First-principles data

## TiO₂ in the rutile structure with La on 2 of the Ti sites and 1 O site left vacant in 8 formula units, lowest-energy configuration found, (101) film coherently strained to SnO₂, space group P1
DFT (PBEsol) results
remark: not checked against measurements; the rutile cell is probably only metastable; the rutile cell is partly reconstructed; for one orientation of the dopants; the film keeps a shear from its dopants' order
strain imposed on the film's plane through the basal lattice constant (positive if tensile): -5.77 %
strain imposed on the film's plane through lattice constant c (positive if tensile): 6.65 %